DFT results

Calculations on ordered KSn0.5Ge0.5Sb (P3m1, trigonal) with DFT (LDA) yield a calculated E_gap (HOMO-LUMO) of 0.146 eV.
Calculations on a neutral missing potassium atom (v_K) in orthorhombic KNbO3 (calculated in a cell of 30 atoms) with PBE0 yield a calculated E_gap (HOMO-LUMO) of 0.000 eV.
Calculations on a neutral missing molybdenum atom (v_Mo) in 2H-MoSe2 (calculated in a cell of 24 atoms) with hybrid DFT (HSE06) yield a calculated E_gap (HOMO-LUMO) of 0.206 eV.
With PBE+D3, we obtain for sulfur incorporated on the antimony sublattice (S_Sb) (next to 3 Ga and 1 In) in ordered In0.5Ga0.5Sb (P3m1, trigonal) (1/18 substitution) a calculated E_gap (HOMO-LUMO) of 0.000 eV.
With DFT-PBEsol, we obtain for ordered Si0.5Sn0.25Ge0.25 (Pmm2, orthorhombic) a calculated E_gap (HOMO-LUMO) of 0.164 eV.
With DFT-PBE, we obtain for Te substituting for As in SrAuAs (Cmcm) (under +3% of biaxial strain in the (10-10) plane (on the ordered crystal's own axes), 1 in 8) a calculated E_gap (HOMO-LUMO) of 0.000 eV.
With DFT-PBEsol, we obtain for a neutral lithium interstitial (Li_i) in ZnMn2O4 (I41/amd, tetragonal) (calculated in a cell of 28 atoms) (remark: not the ground state; doubtful: the moment doesn't fit the electron count, so bands are partly filled on this k-mesh) a calculated E_gap (HOMO-LUMO) of 0.000 eV.
With HSEsol, we obtain for a neutral Zn vacancy in CdZnSSe (R3m) (28-atom cell) (remark: doubtful: the step to a band edge, which was taken from another method's bands, may not hold here) a calculated E_gap (HOMO-LUMO) of 0.128 eV.